DFT results

Crystal; Space group; Functional; Result
Cu2SrSb2O4Se2; I4/mmm; r2SCAN+rVV10; "magnitude of C_Q(Cu) 16.2 MHz; maximum copper nuclear quadrupole resonance (NQR) frequency 8.11 MHz; antimony electric field gradient (V_zz) -19.4 ×10²¹ V/m²; asymmetry parameter of the electric field gradient at Sb 0.00; magnitude of C_Q(Sb) 254 MHz; maximum antimony nuclear quadrupole resonance (NQR) frequency 76.3 MHz"
WMn3O6; R3; r2SCAN+U; bulk modulus B 144 GPa